Q: What does ωB97X-D3(BJ) give for MoO2I2 + AlH(CH3)2 → MoH(O)2I + Al(CH3)2I (gas-phase ligand exchange)?
A: The Mo-H distance (new bond in the first product) is 1.70 Å, the Mo-H Mayer bond order (new bond in the first product) is 0.93, the Hirshfeld charge on the Mo in the first product is 0.79 e, the Al-I distance (new bond in the second product) is 2.47 Å, the Al-I Mayer bond order (new bond in the second product) is 1.13 and the Hirshfeld charge on the Al in the second product is 0.53 e.

Task: estimate the ωB97X-V result for the post-reaction complex of the ligand exchange MoOCl4 + Zn(C2H5)2 → MoO(C2H5)Cl3 + Zn(C2H5)Cl in the gas phase (2S+1 = 1).
Answer: Mo-H distance (additional bond between the two reactants) 2.22 Å, Mo-H Mayer bond order (additional bond between the two reactants) 0.16, Cl-Zn distance (shorter additional bond between the two reactants) 2.46 Å, Cl-Zn Mayer bond order (shorter additional bond between the two reactants) 0.34, Cl-Zn distance (longer additional bond between the two reactants) 2.71 Å and Cl-Zn Mayer bond order (longer additional bond between the two reactants) 0.17

Task: estimate the ωB97X-D3(BJ) result for the gas-phase abstraction MoH2Cp2 + O → MoHCp2 + OH.
Answer: Mo-H distance (reacting bond in the first reactant) 1.67 Å, Mo-H Mayer bond order (reacting bond in the first reactant) 0.84 and Hirshfeld charge on the Mo in the first reactant 0.35 e

Task: estimate the ωB97X-D3(BJ) result for the reactant complex of the gas-phase insertion MoH2Cp2 + SiH2 → MoH(SiH3)Cp2 (2S+1 = 1).
Answer: Mo-H distance (bond that the reaction breaks) 1.75 Å, Mo-H Mayer bond order (bond that the reaction breaks) 0.57, Mo-Si distance (bond that the reaction forms) 2.99 Å, Mo-Si Mayer bond order (bond that the reaction forms) 0.43, Si-H distance (bond that the reaction forms) 1.78 Å and Si-H Mayer bond order (bond that the reaction forms) 0.34

Q: What does ωB97X-D3(BJ) give for gaseous MoHCl3 (name: trichlorohydridomolybdenum)?
A: The Mo-H distance is 1.646 Å, the Mo-Cl distance (center to ligand) is 2.222 Å, the smallest Cl-Mo-Cl angle is 117 degrees, the largest Cl-Mo-Cl angle is 118 degrees and the Cl-Mo-H angle is 99 degrees.

Q: What does ωB97X-D3(BJ) give for the transition state of the gas-phase ligand exchange MoH2Cp2 + SiH2Cl2 → MoHCp2Cl + SiH3Cl (on the singlet potential energy surface)?
A: The Mo-H distance (breaking bond) is 2.24 Å, the Mo-H Mayer bond order (breaking bond) is 0.20, the Si-Cl distance (breaking bond) is 2.48 Å, the Si-Cl Mayer bond order (breaking bond) is 0.51, the Mo-Cl distance (forming bond) is 3.07 Å and the Mo-Cl Mayer bond order (forming bond) is 0.33.

Task: estimate the ωB97X-D3(BJ) result for MoO2F2 + AlH(CH3)2 → MoH(O)2F + Al(CH3)2F (gas-phase ligand exchange).
Answer: Mo-H distance (new bond in the first product) 1.70 Å, Mo-H Mayer bond order (new bond in the first product) 0.93, Hirshfeld charge on the Mo in the first product 0.97 e, Al-F distance (new bond in the second product) 1.67 Å, Al-F Mayer bond order (new bond in the second product) 1.06 and Hirshfeld charge on the Al in the second product 0.65 e

Task: estimate the PBE0-D3(BJ) result for gaseous MoHF4.
Answer: Mo-H distance (centre to ligand) 1.658 Å, shortest Mo-F distance (centre to ligand) 1.795 Å, longest Mo-F distance (centre to ligand) 1.870 Å, intrinsic atomic orbital charge on the central Mo 1.86 e and Bader charge on the central Mo 2.59 e

Task: estimate the ωB97X-D3(BJ) result for gaseous MoHF⁻ (sextet, anion of: fluorohydridomolybdenum).
Answer: Mo-H distance 1.858 Å, Mo-F distance 2.065 Å and F-Mo-H angle 180 degrees

Task: estimate the ωB97X-D3(BJ) result for MoO2F2 + Si2H6 → MoH(O)2F + SiH3SiH2F (gas-phase ligand exchange).
Answer: Mo-H distance (new bond in the first product) 1.70 Å, Mo-H Mayer bond order (new bond in the first product) 0.93, Hirshfeld charge on the Mo in the first product 0.97 e, Si-F distance (new bond in the second product) 1.61 Å, Si-F Mayer bond order (new bond in the second product) 1.06 and Hirshfeld charge on the Si at the reaction site in the second product 0.33 e

Q: What does ωB97X-D3(BJ) give for MoO2Br2 + SiH(CH3)3 → MoH(O)2Br + SiBr(CH3)3 (gas-phase ligand exchange)?
A: The Mo-H distance (new bond in the first product) is 1.70 Å, the Mo-H Mayer bond order (new bond in the first product) is 0.93, the Hirshfeld charge on the Mo in the first product is 0.83 e, the Si-Br distance (new bond in the second product) is 2.24 Å, the Si-Br Mayer bond order (new bond in the second product) is 1.06 and the Hirshfeld charge on the Si in the second product is 0.37 e.

Task: estimate the ωB97X-D3(BJ) result for the gas-phase ligand exchange MoO2Cl2 + SiH2Cl2 → MoH(O)2Cl + SiHCl3.
Answer: Mo-H distance (new bond in the first product) 1.70 Å, Mo-H Mayer bond order (new bond in the first product) 0.93, Hirshfeld charge on the Mo in the first product 0.86 e, Si-Cl distance (new bond in the second product) 2.03 Å, Si-Cl Mayer bond order (new bond in the second product) 1.22 and Hirshfeld charge on the Si in the second product 0.35 e

Q: What does ωB97X-D3(BJ) give for the transition state of the gas-phase protolysis MoH2Cp2 + CH3OH → MoH(CH3O)Cp2 + H2 (singlet path)?
A: The Mo-H distance (breaking bond) is 2.43 Å, the Mo-H Mayer bond order (breaking bond) is 0.39, the H-O distance (breaking bond) is 1.21 Å, the H-O Mayer bond order (breaking bond) is 0.38, the Mo-O distance (forming bond) is 2.60 Å and the Mo-O Mayer bond order (forming bond) is 0.32.

Q: What does ωB97X-D3(BJ) give for the gas-phase ligand exchange MoH2Cp2 + SiH3N(CH3)2 → MoH(N(CH3)2)Cp2 + SiH4?
A: The Mo-H distance (reacting bond in the first reactant) is 1.67 Å, the Mo-H Mayer bond order (reacting bond in the first reactant) is 0.84, the Hirshfeld charge on the Mo in the first reactant is 0.35 e, the Si-N distance (reacting bond in the second reactant) is 1.72 Å, the Si-N Mayer bond order (reacting bond in the second reactant) is 1.11 and the Hirshfeld charge on the Si in the second reactant is 0.34 e.